compound & functional & average high-frequency dielectric constant & polarization-averaged long-wavelength refractive index & birefringence n_∥ − n_⊥ relative to the optic axis & experiment \\
\hline
rock-salt AlN & DFT-PBE & 5.185 & 2.277 & 0.000 & AlN (P63mc): electronic permittivity 4.6; AlN (wurtzite, P63mc): refractive index 2.2 (300 K) \\